Simulation summary

## ZrGeSi4N8 (space group Pm, #6)
DFT-PBE results
remark: doubtful: the cell and its end members may not have kept one structure
ΔE_mix vs. P21/m GeSi2N4 and P21/m ZrSi2N4: 35.28 meV/atom